According to r2SCAN+rVV10, triclinic C₂₅H₂₄AgN₈O₃P in No. 1 has an elastic constant (C24) of 1.5 GPa, an elastic constant (C25) of 2.2 GPa, an elastic constant (C26) of 0.0 GPa, an elastic constant (C34) of 1.7 GPa, an elastic constant (C35) of 0.5 GPa and an elastic constant (C36) of -3.2 GPa.